Calculated properties

Sn_{Si}–F_{i} in Si (charge 0, spin 1/2, about Cs symmetry, nucleus: Si with 4 Si at 2.33 to 2.36 Å, 5.44 Å from the atom with the most spin) was studied in HSE06 (remark: this charge is never the stable one; probably depends on the cell's size), where its net unpaired spin inside the atomic Voronoi polyhedron equals 0.017 electrons, its l = 0 projected spin population in the atom's PAW sphere equals 0.004 electrons and its p-orbital spin population in the atom's PAW sphere equals 0.005 electrons.